PBE run on WMoS3O (Amm2, orthorhombic) (remark: doubtful: it includes the strain energy of another functional's geometry) finished: alloy formation enthalpy from the Cmmm parent compounds WMoO4 and WMoS4 = 100.3 meV per atom